The (11-20) surface of BaSn5 (space group P6/mmm) (5.3 Å film) was studied in r2SCAN, where its average distance from each atom to its closest neighbor equals 3.086 Å, its distance between the top and bottom atomic planes of the slab equals 2.668 Å and its minimum interatomic distance equals 2.951 Å.
Within PBEsol, a PtCoFe(11-20) slab (space group P3m1) (5.3 Å film) is found to have an average distance from each atom to its closest neighbor of 2.379 Å, a distance between the top and bottom atomic planes of the slab of 3.998 Å and a minimum interatomic distance of 2.289 Å.
an ordered In0.25Al0.75P(11-20) slab (space group P3m1) (7.9 Å film) was studied in PBE, where its average distance from each atom to its closest neighbor equals 2.368 Å, its distance between the top and bottom atomic planes of the slab equals 6.771 Å and its minimum interatomic distance equals 2.313 Å.
Within PBEsol, a (10-10) film of AlSc2 (about 13 Å thick, with Li for the outermost Sc) is found to have an average distance from each atom to its closest neighbor of 2.837 Å, a geometric thickness (center to center of the outermost atoms) of 11.62 Å and a nearest-neighbour distance from a substitution site to the rest of the slab of 2.900 Å.
Within PBEsol, the (100) surface of WCrSi4 (space group C2/m) (3.8 Å film) (remark: doubtful) is found to have an average distance from each atom to its closest neighbor of 2.459 Å, a distance between the top and bottom atomic planes of the slab of 2.425 Å and a minimum interatomic distance of 2.425 Å.
Within PBEsol, an ordered Si1.5Ge0.5C(110) slab (space group C2221) (4.5 Å film) is found to have an average distance from each atom to its closest neighbor of 1.908 Å, a distance between the top and bottom atomic planes of the slab of 3.630 Å and a minimum interatomic distance of 1.815 Å.
a vacancy-ordered double perovskite cesium tin(IV) iodide(111) slab (13.9 Å film) was studied in PBE, where its average distance from each atom to its closest neighbor equals 3.178 Å, its distance between the top and bottom atomic planes of the slab equals 10.31 Å and its minimum interatomic distance equals 2.899 Å.
a BiNaTe2(11-20) slab (space group R3m) (5.2 Å film) was studied in PBEsol, where its average distance from each atom to its closest neighbor equals 2.878 Å, its distance between the top and bottom atomic planes of the slab equals 3.708 Å and its minimum interatomic distance equals 2.774 Å.
A sheet of TiZrP2Cl2 (space group Pm) (1 layer) was studied in r2SCAN+D3(BJ), where its average distance from each atom to its closest neighbor equals 2.484 Å, its geometric thickness (center to center of the outermost atoms) equals 3.026 Å, its lattice constant a equals 3.584 Å and its b equals 6.207 Å.
The (0001) surface of beta-Sn3N4 (space group P63/m) (6.9 Å film) was studied in PBEsol, where its average distance from each atom to its closest neighbor equals 2.057 Å, its distance between the top and bottom atomic planes of the slab equals 7.332 Å and its minimum interatomic distance equals 2.041 Å.
The (110) surface of NbAs (space group I41md) (4.9 Å film) was studied in PBEsol, where its average distance from each atom to its closest neighbor equals 2.583 Å, its distance between the top and bottom atomic planes of the slab equals 3.976 Å and its minimum interatomic distance equals 2.562 Å.
A (100) film of Cu4Co (about 7 Å thick ({211} on the underlying cubic axes), with Ru for the outermost Cu) was studied in PBEsol, where its average distance from each atom to its closest neighbor equals 2.413 Å, its geometric thickness (center to center of the outermost atoms) equals 6.573 Å and its nearest-neighbour distance from a substitution site to the rest of the slab equals 2.333 Å.
The (001) facet of rhodium (Rh) (9.6 Å film) was studied in PBE, where its average distance from each atom to its closest neighbor equals 2.659 Å, its distance between the top and bottom atomic planes of the slab equals 7.514 Å and its minimum interatomic distance equals 2.647 Å.
Within PBEsol, an AlMoTiC(11-20) slab (space group P-3m1) (4.5 Å film) is found to have an average distance from each atom to its closest neighbor of 2.196 Å, a distance between the top and bottom atomic planes of the slab of 3.306 Å and a minimum interatomic distance of 1.997 Å.
A sheet of FeS (space group P4/nmm) (2 layers) was studied in PBE+D3(BJ) (remark: doubtful), where its average distance from each atom to its closest neighbor equals 2.160 Å, its geometric thickness (center to center of the outermost atoms) equals 7.410 Å and its mean interlayer spacing ⟨d⟩ equals 4.958 Å.
Within PBE, the (010) surface of In3GaSb4 (space group Cm) (9.2 Å film) is found to have an average distance from each atom to its closest neighbor of 2.778 Å, a distance between the top and bottom atomic planes of the slab of 7.776 Å and a minimum interatomic distance of 2.679 Å.
The (010) surface of Ga2AlP2As (space group Imm2) (5.9 Å film) was studied in PBEsol, where its average distance from each atom to its closest neighbor equals 2.366 Å, its distance between the top and bottom atomic planes of the slab equals 4.506 Å and its minimum interatomic distance equals 2.335 Å.
A sheet of Pt3CrSe8 (space group P2/m) (2 layers) was studied in rev-vdW-DF2, where its average distance from each atom to its closest neighbor equals 2.516 Å, its geometric thickness (center to center of the outermost atoms) equals 7.952 Å and its mean interlayer spacing ⟨d⟩ equals 5.143 Å.
an AlCuNi(100) slab (space group Imm2) (6.9 Å film) was studied in PBE, where its average distance from each atom to its closest neighbor equals 2.472 Å, its distance between the top and bottom atomic planes of the slab equals 5.530 Å and its minimum interatomic distance equals 2.426 Å.
Within PBE+D3(BJ), a sheet of ordered MoS0.75Te1.25 (space group Pm) (1 layer) is found to have an average distance from each atom to its closest neighbor of 2.564 Å, a geometric thickness (center to center of the outermost atoms) of 10.46 Å, a lattice constant a of 3.331 Å and a b of 6.057 Å.
an AuCa3(010) slab (space group Pnma) (9.7 Å film) was studied in PBEsol, where its average distance from each atom to its closest neighbor equals 2.985 Å, its distance between the top and bottom atomic planes of the slab equals 8.216 Å and its minimum interatomic distance equals 2.977 Å.
The (110) facet of gallium arsenide (GaAs) (4.1 Å film) was studied in PBE, where its average distance from each atom to its closest neighbor equals 2.438 Å, its distance between the top and bottom atomic planes of the slab equals 2.544 Å and its minimum interatomic distance equals 2.438 Å.
A sheet of Tl4O3 (space group P21/m) (1 layer) was studied in rev-vdW-DF2, where its average distance from each atom to its closest neighbor equals 2.375 Å, its geometric thickness (center to center of the outermost atoms) equals 7.564 Å, its lattice constant a equals 3.524 Å and its b equals 7.664 Å.
a rutile-type ruthenium dioxide(100) slab (4.5 Å film) was studied in PBEsol, where its average distance from each atom to its closest neighbor equals 1.887 Å, its distance between the top and bottom atomic planes of the slab equals 3.957 Å and its minimum interatomic distance equals 1.885 Å.